Crystal	Space group	Case	Method	Remark	Result
Ti2WRu	P4/mmm	(110) surface, 6.5 Å film	HSE06	doubtful: it includes the strain energy of another functional's geometry	surface energy 3.03 J/m²
BaGa₃Al	I4mm	(100) facet, 13.6 Å thick layer	N12	-	work function 3.16 eV
Ta₅WMo₆	Immm	neutral interstitial N, 24-atom host supercell, chemical potentials taken from the elemental phases	r2SCAN	-	formation energy -0.79 eV
K₅CoSeO₂	P4/mmm	Sb-for-Se substitution, 1/4 substitution	PBEsol	-	substitution energy 2.12 eV